Computed values

elementary step CH3CH2I* → CH3CHI* + H* on Br-covered Mo(110) with 5.3 preadsorbed Br atoms per nm², 1.12 nm² surface supercell by r2SCAN+rVV10//rev-vdW-DF2 (remark: the same calculation in rev-vdW-DF2 missed its lab check on clean surfaces' barriers; an adsorbed state may be short-lived; the layer rearranges into a higher form than its reference, and a lower one may exist; the path may rise further; only an estimate, as no saddle converged; further bonds break past the saddle; the top lies below the separated reactants or products) -> reverse barrier referenced to the products adsorbed separately -1.87 eV
Rh(cyclo[CCH2CH2CHCHCH2CH2CH])(a) → Rh(a) + cyclo[CCH2CH2CHCHCH2CH2CH](a) on the Rh(211) facet precovered by O at 15.0 per nm², 1.07 nm² surface supercell by RPBE//rev-vdW-DF2 (remark: the surface itself rearranges; the layer rearranges into a higher form than its reference, and a lower one may exist; the search may have missed a lower arrangement of the layer; a lower path may have been missed; only an estimate, as no saddle converged) -> reverse barrier referenced to the products adsorbed separately 1.20 eV